Calculated properties

[r2SCAN] Li2AlBO4 (I-4): G = 78 GPa, elastic modulus = 195 GPa
[r2SCAN] Ta2Os3IrAl2 (Pn-3m): G = 103 GPa, elastic modulus = 275 GPa